DFT results

According to r2SCAN meta-GGA, CoIrS4 (P21/c) has a saturation magnetisation μ_0M_s of 0.25 T and a degree of spin polarisation at the Fermi energy of 49 %.